DFT results

formula	space group	system	method	remark	result
isolated Co adatom on one Ru layer pseudomorphic with Mo(110)	-	-	RPBE	the same calculation in r2SCAN+rVV10 missed its lab check on metal adatoms; the adatom is partly embedded, or the surface buckles under it; probably depends on the cell's size; the added element's arrangement is assumed	adsorption energy from the free atom (negative if bound) -3.565 eV
free-standing (10-11) La2O3 slab (hexagonal, P-3m1) comprising 6 cation layers	-	2×1 slab supercell, top and bottom each binding 3 H2O per 55 Å² cell, (hkl) in the 3.9 × 3.9 × 6.1 Å setting	r²SCAN+rVV10	not checked against measurements	spacing between cation layers 1 and 2 (counted from the surface, mean of both faces) 3.080 Å; spacing between cation layers 2 and 3 (counted from the surface, mean of both faces) 2.910 Å; spacing between cation layers 3 and 4 (counted from the surface, mean of both faces) 3.001 Å
non-crystalline Ga-Zn oxide of metal composition Ga:Zn = 1:2	-	O atom (bonded to 4 Zn; 3.86 Å from the defect) at interstitial H (charge -1; as a hydroxyl; nearest metals Ga at 2.4 Å, Ga at 2.6 Å, Zn at 2.6 Å, Zn at 2.8 Å and Zn at 3.0 Å)	HSE06 on r²SCAN geometries	such values missed their lab check; a learned potential made the glass; metals trap two of the electrons, and in HSE06 such forms are almost never as stable as charge +1	quadrupole coupling C_Q of ¹⁷O 1.35 MHz
clean InSb(110)	-	reaction GaCl(g) → GaCl* (adsorption of a growth species), 1.80 nm² cell	r²SCAN+rVV10	not checked against measurements	adsorption energy (negative if bound) -1.27 eV
ZrO2:(Sr,Mo) in the polar Pca2₁ phase, on 3.12% and 3.12% of cation sites respectively	-	σ = 0, Zr30SrMoO64 SQS (one configuration), homogeneous P reversal through P4_2/nmc	r²SCAN+rVV10	this method missed its lab check; real films switch at far lower fields	intrinsic coercive field from the path's steepest slope (forward) 7.3 MV/cm; intrinsic coercive field from the path's steepest slope (backward) 7.3 MV/cm
capacitor at V = 0 (film: wurtzite GaN (0001), both electrodes: VN (111) with N termination)	-	8 cation monolayers, single-domain state, abrupt contacts to rs-VN strained onto the film	spin-polarized r²SCAN+rVV10 on geometries relaxed without spin	the same calculation in r2SCAN+rVV10 missed its lab check; an electrode reconstructed; sensitive to spin; includes any change in the interface's bonding	change in the electron barrier on polarization switching (pointing away from the electrode minus toward it) -0.23 eV
Mg3CdTe4	P-43m	P on Mg's site, an ordered alloy	DFT-HSE06	-	zero phonon line (hole capture at charge 0) 1.54 eV; relaxation energy (hole capture at charge 0) 0.82 eV; mean phonon energy (hole capture at charge 0) 23 meV; lower bound on the Huang Rhys factor (hole capture at charge 0) 36.5; classical barrier to nonradiative capture (hole capture at charge 0) 0.16 eV; emission peak if radiative (hole capture at charge 0) 0.72 eV
aqueous hydrolysis of the Si-O bond of Si(NH2)(OH)2-OSiH3 (SiON cluster model) assisted by H3PO4	-	associative alternative to the lowest reaction path identified, at 1 M etchant with 3 more explicit waters	r²SCAN-D4/SMD//B3LYP-D4	this method missed its lab check	Gibbs energy barrier at 25 °C (largest rise from the reactants or any minimum reached first) 57.4 kJ/mol
monoclinic HfO2	P21/c	S on O's site next to Si on Hf's site, charge 0, on the O site with 4 Hf at 2.14 to 2.25 Å, atom: S with 1 Si at 2.20 Å, 3 Hf at 2.50 to 2.61 Å and 4 O at 2.66 to 2.84 Å, part of the defect	DFT-r2SCAN	-	Bader charge of S (ground state) -1.21 e
MoS2 in the monolayer limit	-	one impact of a neutral 25 eV Ar atom, at normal incidence, aiming point 0.1 Å from the highest-lying atom (S), impact line 0.10 Å from top S and 1.73 Å from Mo 1.6 Å deeper than the top, slab temperature 0 K, at the maximum of the force on the projectile	DFT-r2SCAN	not checked against measurements; one trajectory, not a mean	potential energy (relative to the slab at rest and the projectile far away) 12.48 eV
prereaction complex for gas-phase formation of In(PH2)Cl2 and HCl from InCl3 and PH3 by protonolysis	-	spin singlet	ωB97X-D3(BJ)	-	entropy at 298 K and 1 bar relative to the separated reactants -132.6 J/(mol K); total Hirshfeld charge on the first reactant's atoms -0.34 e
In-Ga-Zn oxide (amorphous, 3:1:2 metal atomic ratio)	-	O atom (neighbours Ga at 1.83 Å (which has 4 O), In at 2.11 Å (5 O), Zn at 2.18 Å (4 O), In at 2.33 Å (6 O); 1.65 Å from the defect) at an O vacancy (charge +2; the missing O was bonded to 1 In, 2 Ga and 1 Zn; nearest metals Zn at 2.2 Å, Ga at 2.3 Å, Ga at 2.4 Å, In at 2.5 Å and Zn at 3.4 Å)	LAK ΔSCF on r²SCAN geometries	not checked against measurements; a learned potential made the glass; without the cell's charged background, about 0.2 eV higher per unit of positive charge	core-level O 1s binding-energy shift (relative to its element's mean in the defect-free film) 0.75 eV